ωB97X-D3(BJ) run on gaseous Rh(C4H6)⁺, singlet, cation of: (butadiene)rhodium finished: shortest Rh-C distance (center to ligand) = 2.064 Å, longest Rh-C distance (center to ligand) = 2.086 Å
scalar-relativistic Hartree-Fock run on F + Ni system (two neutral atoms in free space), lowest-lying state found, measured from the free-atom dissociation limit (remark: not checked against measurements) finished: interaction energy (0.125 Å apart) = 12022.0 eV, interaction energy (0.15 Å apart) = 8660.2 eV, interaction energy (0.2 Å apart) = 4903.1 eV, interaction energy (0.25 Å apart) = 3055.1 eV, interaction energy (0.3 Å apart) = 2051.1 eV, interaction energy (0.35 Å apart) = 1421.0 eV
rev-vdW-DF2//r2SCAN+rVV10 run on H-saturated 4H-SiC(0001) with single-bilayer steps, reaction H(g) + H* → H2(g) (abstraction by a radical) at a surface C atom at a step's edge, surface cell area 2.62 nm² (remark: not checked against measurements) finished: adsorption energy before reaction (negative if bound) = -0.10 eV, reaction energy (from the separated reactants to the separated products) = -0.33 eV, reaction energy (from the separated reactants to the adsorbed products, before desorption) = -0.39 eV, desorption energy of the gaseous product = 0.06 eV
r2SCAN+rVV10 run on HCOOH adsorbed on Cl-terminated Si(100)-(2×1) with one Cl per dimer atom, molecular adsorption, coverage 0.85 nm⁻² (remark: at best metastable, as a reacted form is lower in r2SCAN+rVV10) finished: shortest nonbonded distance from adsorbate H to surface Cl = 2.73 Å, largest change in O-H bond length on adsorption = 0.003 Å, largest change in C-O bond length on adsorption = -0.003 Å, largest change in C-H bond length on adsorption = 0.001 Å
HSE06 (relaxed in HSE06) run on interstitial F in amorphous In-Zn oxide (In:Zn = 5:1), at a site where it rests at charge -1 as a fluoride ion, with F bonded to In at 2.29 Å, Zn at 2.30 Å, In at 2.35 Å, In at 2.65 Å, Fermi level at the conduction band minimum, against ½F2 (remark: a learned potential made the glass; not checked against measurements; one site in one model) finished: formation energy (charge -1) = -2.98 eV
PBEsol run on Pbcn-phase HfO₂ with Si substituting 6.25% of the cations, in-plane lattice fixed to the polar phase's (001) plane at +3% biaxial strain, most stable orientation of this phase, one Hf₃₀Si₂O₆₄ special quasirandom structure (remark: not checked against measurements) finished: shortest edge of the pseudocubic cell = 4.929 Å, middle edge of the pseudocubic cell = 5.137 Å, longest edge of the pseudocubic cell = 5.423 Å
LDA run on 2L BN (parallel stacking, Ab Bc → Ab Ca sliding), εxx = εyy = -1%, atomic planes listed from the bottom, A/B/C for anions and a/b/c for cations (remark: not checked against measurements) finished: lattice constant (fixed at the lone layer's with this strain) = 2.465 Å, change in the electrostatic potential step (vacuum above minus below) = -286.4 mV, switchable 2D polarization (half the magnitude of the change in the vertical dipole per area) = 1.268 pC/m, sliding barrier = 4.43 meV per unit cell, sliding barrier per area = 0.841 meV/Å², peak interlayer shear stress = 295 MPa
DLPNO-CCSD(T)/CBS//B3LYP-D4 plus ωB97M-V/SMD solvation run on process HF + GeH(GeH₃)₃ → GeHF(GeH₃)₂ + GeH₄ in the aqueous phase, in pure water, 1 M undissociated molecules, continuum solvation only (remark: checked against only a few measurements; the continuum hydrates HF too weakly) finished: Gibbs energy of reaction at 25 °C = -6.6 kJ/mol
PBEsol run on dinickel silicide (Ni₂Si) (Pnma), randomly located silicon vacancy defects (V_Si), 36% of Si sites, equivalent to 12.0 per 100 total lattice sites (remark: the lattice partly rebuilt itself on relaxing; not fully relaxed) finished: typical distance from Si to the nearest Si = 3.01 Å, typical distance from Si to the nearest Ni = 2.23 Å, typical distance from Ni to the nearest Ni = 2.39 Å
r2SCAN+rVV10 run on Hf₀.₂₅Zr₀.₇₅O₂ (Pbcn, SG 60), zero external stress, random alloy modelled by one Zr₂₄Hf₈O₆₄ SQS finished: volume per cation site = 36.74 Å³
transition-state theory on rev-vdW-DF2//r2SCAN+rVV10 run on bare Mo(110), reaction SiMe2(NMe2)2 → SiMe2(NMe2)* + NMe2* (SiMe2(NMe2)2 = bis(dimethylamino)dimethylsilane), 1.12 nm² cell, gas at 10 Pa (remark: this method missed its lab check on sticking probabilities; crowded by its periodic images) finished: log10 of the rate constant of the reaction from the adsorbed state in s⁻¹ (250 °C) = 12.7
HSE06 run on strontium-doped Hf₀.₂₅Zr₀.₇₅O₂ in the polar Pca2_1 phase, Sr on 3.12% of cation sites with compensating V_O on 1.56% of O sites, zero external stress, random alloy modelled by one Zr₂₄Hf₇SrO₆₃ SQS (remark: not checked against measurements) finished: mean optical permittivity = 4.57
r²SCAN run on non-crystalline InGaZnO₄, Zn atom (bonded to 4 O; 3.13 Å from the defect) at an O vacancy (charge 0; the missing O was bonded to 3 In and 1 Zn; nearest metals In at 1.5 Å, In at 2.0 Å, In at 2.4 Å, Zn at 2.5 Å and Zn at 3.1 Å) (remark: not checked against measurements; a learned potential made the glass; with the core hole its sign may differ) finished: initial-state Zn 1s binding-energy shift (relative to its element's mean in the defect-free film) = 0.27 eV, initial-state Zn 1s binding-energy shift (relative to the same atom without the defect) = 0.12 eV
DD-r2SCAN run on beta-gallia (C2/m), (C_O + Hᵢ) complex, global-minimum configuration found for each charge state (remark: not checked against measurements) finished: relaxation volume (charge +3, Fermi level at the valence band top) = 7.9 Å³, relaxation volume (charge +3, Fermi level at the conduction band bottom) = 29.5 Å³, slope of the formation energy with tensile biaxial strain in the (001) plane (charge +3, Fermi level at the valence band top) = 22 meV/%, slope of the formation energy with tensile strain under uniaxial stress along [100] (charge +3, Fermi level at the valence band top) = 112 meV/%
B3LYP-D4/C-PCM run on second transition state in the aqueous cleavage of the Si-O bond of Si(OH)3-OHf(OH)3 (a cluster model of a silicate of Hf) by water (helped by H3PO4), 3 further explicit waters, etchant at 1 mol/L, associative path; at this point: H transfer finished: Si-O distance (bond to the leaving group) = 1.695 Å, magnitude of the imaginary frequency = 797 cm-1
HSE06+rVV10 on r2SCAN+rVV10 geometries run on Co/1H-MoTe₂ monolayer with one upper-face Te monovacancy (one Co atom, no substrate), adatom arriving from the upper side, at its relaxed position, 62-atom periodic layer finished: highest filled level relative to the vacuum (on the atom's side) = -5.25 eV, lowest empty level relative to the vacuum (on the atom's side) = -4.01 eV